Simulation summary

hydroxylated α-cristobalite SiO$_2$(101) (single silanols, 4.9 OH/nm²), band of the O-H stretch of weakly hydrogen-bonded OH bonded to Si (2 modes per cell) at the reacting site after the step O-SiMe3* + ZrCl4 → O-ZrCl3* + SiMe3Cl (earlier: SiMe3(NMe2) binds at O-H and loses NMe2 as HNMe2), 1.6 nm² cell
functional: rev-vdW-DF2
remark: the product may have lower forms
average length of the stretching bonds: 0.974 Å